DFT results

[r²SCAN+rVV10] Se₆₄Ge₁₉Sb₁₇ glass (remark: a learned potential made the glass): density = 4.555 g/cm³, Young's modulus = 15.2 GPa, mean coordination = 2.56, mean bond length = 2.478 Å, formation energy = -0.201 eV/atom
[r²SCAN] amorphous Hf37Si32Al31 oxynitride with 5% N (remark: a learned potential made the glass): static dielectric constant = 9.88
[r²SCAN+rVV10] Si₀.₇₉Sr₀.₁₆Mg₀.₀₅O₀.₆₅N₀.₇₆ glass (remark: a learned potential made the glass): density = 3.080 g/cm³, Young's modulus = 132 GPa, mean coordination of the cations = 4.55, mean bond length = 1.982 Å, formation energy = -1.97 eV/atom
[r²SCAN+rVV10] In₂O₃-SiO₂-WO₃ glass (molar ratio 39.9:35:25.2) (remark: a learned potential made the glass): density = 5.775 g/cm³, Young's modulus = 84.9 GPa, mean coordination of the cations = 5.13, mean bond length = 1.999 Å, formation energy = -2.19 eV/atom
[r²SCAN with HSE06's shift] In₂O₃-SnO₂-GeO₂-ZnO glass (molar ratio 25:36.2:23.8:15) (remark: a learned potential made the glass): refractive index at 633 nm = 2.026
[r²SCAN+rVV10] amorphous Si53Na26Zr12Ti9 oxide (remark: a learned potential made the glass): density = 2.800 g/cm³, Young's modulus = 61.2 GPa, mean coordination of the cations = 4.62, mean bond length = 1.955 Å, formation energy = -2.97 eV/atom
[r²SCAN with HSE06's shift] Al₀.₆₈Si₀.₂Lu₀.₁₂O₀.₈₅N₀.₅ glass (remark: a learned potential made the glass): computed Tauc gap = 4.89 eV, refractive index at 633 nm = 1.867
[r²SCAN] Nb₂O₅-TiO₂-Ga₂O₃ glass (molar ratio 45.7:42.5:11.8) (remark: a learned potential made the glass): static dielectric constant = 22.4
[r²SCAN] non-crystalline Fe₆₅P₁₈Zr₁₂Co₅ (remark: a learned potential made the glass): density = 7.077 g/cm³, mean coordination = 12.1, mean bond length = 2.638 Å, formation energy = -0.237 eV/atom
[r²SCAN] amorphous La86Sc14 oxide (remark: a learned potential made the glass): static dielectric constant = 27.4
[r²SCAN+rVV10] Si₀.₈₈C₀.₀₇H₀.₀₅ glass (density 2.430 g/cm³) (remark: a learned potential made the glass): Young's modulus = 128 GPa, mean bond length = 2.281 Å, formation energy = 0.260 eV/atom, pressure = 2.7 GPa
[r²SCAN with HSE06's shift] SiO₂/Ga₂O₃-doped SnO₂ glass (10.7 mol% SiO₂ and 7 mol% Ga₂O₃) (remark: a learned potential made the glass): computed Tauc gap = 2.47 eV, refractive index at 633 nm = 2.021
[r²SCAN with HSE06's shift] Ga₂O₃-In₂O₃-ZnO-SnO₂ glass (molar ratio 20.8:18.1:34.7:26.4) (remark: a learned potential made the glass): refractive index at 633 nm = 2.022
[r²SCAN with HSE06's shift] HfO₂-ZrO₂-Nb₂O₅ glass (molar ratio 78.7:14.9:6.4) (remark: a learned potential made the glass): computed Tauc gap = 4.40 eV, refractive index at 633 nm = 2.141
[r²SCAN+rVV10] amorphous Al62Hf26Ti12 oxide (remark: a learned potential made the glass): density = 5.369 g/cm³, Young's modulus = 157 GPa, mean coordination of the cations = 5.26, mean bond length = 1.924 Å, formation energy = -3.38 eV/atom
[r²SCAN] SiO₀.₉₆N₀.₆₉ glass (remark: a learned potential made the glass): static dielectric constant = 5.37
[r²SCAN] amorphous Si50B25Li25 oxide (remark: a learned potential made the glass): static dielectric constant = 5.07
[r²SCAN+rVV10] amorphous Si35Zr15Te50 oxide (remark: a learned potential made the glass): density = 4.398 g/cm³, Young's modulus = 53.9 GPa, mean coordination of the cations = 4.29, mean bond length = 1.871 Å, formation energy = -2.11 eV/atom
[r²SCAN with HSE06's shift] Te₅₇Ge₃₇Ga₆ glass (remark: a learned potential made the glass): refractive index at 1550 nm = 4.393
[r²SCAN with HSE06's shift] ZrO₂-Al₂O₃-Sc₂O₃ glass (molar ratio 70.1:14.9:14.9) (remark: a learned potential made the glass): computed Tauc gap = 5.23 eV, refractive index at 633 nm = 2.079
[r²SCAN with HSE06's shift] Si₀.₂₅C₀.₃₁N₀.₁₅H₀.₂₉ glass (density 2.686 g/cm³) (remark: a learned potential made the glass; this method failed a lab check: refractive index): refractive index at 633 nm = 2.359
[r²SCAN] Te₇₂In₁₈Sb₁₀ glass (remark: a learned potential made the glass): static dielectric constant = 34.0
[r²SCAN] SiO₀.₂₇N₁.₁₅ glass (remark: a learned potential made the glass): static dielectric constant = 7.90
[r²SCAN with HSE06's shift] amorphous N47Si38H15 at 2.810 g/cm³ (remark: a learned potential made the glass; this method failed a lab check: refractive index): refractive index at 633 nm = 2.084